Calculations on BaMoSb<sub>2</sub> in I4/mmm with GGA-PBEsol yield a density of 7.098 g/cm3, an average nearest-neighbour interatomic distance of 2.978 Å, a lattice parameter along the a axis of 4.194 Å, a unit-cell parameter c of 25.37 Å and a mean Mo-site bond distance (CN = 8) of 2.858 Å.
Calculations on NiPtAgAl in F-43m with PET-OMat-S (machine-learned potential) (remark: without LO-TO splitting) yield a highest optical phonon frequency at Γ of 232 1/cm.
With PET-OMat-S (machine-learned potential), we obtain for Ta5Nb5Ge6 in Cm (+3.6% shear strain between [010] and [100]) a strain-induced change in total energy of 8.803 meV/atom and a tangential stress of 4.599 GPa.
Calculations on Na3Cu5O4 in Cm with GGA-PBEsol yield an effective mass of electrons of 1.05 m0.
With GLLB-SC, we obtain for InAl<sub>2</sub>N<sub>3</sub> in P3m1 (uniaxial [11-20] strain of +3%) a calculated energy gap of 2.14 eV.
Calculations on PbTi2SnS6 in P4/mmm with SevenNet-0 (machine-learned potential) yield a formation energy from the elements of -0.80 eV atom⁻¹.
With rev-vdW-DF2, we obtain for AgCl in F-43m an isotropic shear modulus μ (Hill approximation) of 0.49 GPa, an aggregate Young's modulus Y (VRH) of 1.47 GPa, a second-order elastic constant C<sub>11</sub> of 33.82 GPa, a second-order elastic constant C<sub>12</sub> of 33.49 GPa and a second-order elastic constant C<sub>44</sub> of 0.99 GPa. Experiment gives AgCl (Fm-3m) a shear modulus of 7.1 GPa and a Young's modulus of 20 GPa.
Calculations on wurtzite SnC in P6<sub>3</sub>mc with GGA-PBE (remark: doubtful) yield an average ε<sub>∞</sub> of 10.31.
With HSE06@PBE, we obtain for GaAlN<sub>2</sub> in Cm a calculated energy gap of 4.25 eV.
With PET-MAD-S 1.6 (machine-learned potential), we obtain for Li2AuGe in F-43m a minimum optical phonon frequency ω<sub>min</sub> at the Γ point (imaginary modes negative) of 125.3 1/cm.
With GGA-PBE, we obtain for AlMoCo<sub>2</sub> in Cmmm a DOS within ~0.2 eV of E<sub>F</sub> of 0.773 states/eV per atom and a Fermi-surface average of v<sub>F</sub> of 2.812 10⁵ m/s.
Calculations on Li5Rh6Ni2C4 in Cmmm with GGA-PBE yield a lattice parameter along the a axis of 7.976 Å, a lattice constant b of 16.69 Å and a unit-cell parameter c of 2.807 Å.